Computed values

With DD-RSH-CAM, we obtain for a Li substitutional on Mg (Li_Mg) in ordered MgSe0.8S0.2 (space group No. 71) (Wyckoff position 2a (0, 0, 0)) (remark: further charges may be stable) a transition level above valence band (0/-1) of 0.03 eV and a transition level below conduction band (0/-1) of 3.12 eV.
Calculations on interstitial Cu in LiH (space group Fm-3m) with r²SCAN with HSE06 band edges yield a transition level above valence band (+1/0) of 3.95 eV and a transition level below conduction band (+1/0) of 0.02 eV.
With HSE06, we obtain for an In substitutional on Cd (In_Cd) in ordered Cd0.5Zn0.5Te (space group No. 156) a transition level above valence band (+1/0) of 1.67 eV and a transition level below conduction band (+1/0) of 0.02 eV.
Calculations on a Cu-on-Zn antisite (Cu_Zn) in CuZn3InS5 (space group No. 1) (Wyckoff position 1a (0.99, 0.4, 0.79)) with DD-RSH-CAM (remark: further charges may be stable) yield a transition level above valence band (0/-1) of 1.55 eV and a transition level below conduction band (0/-1) of 1.34 eV.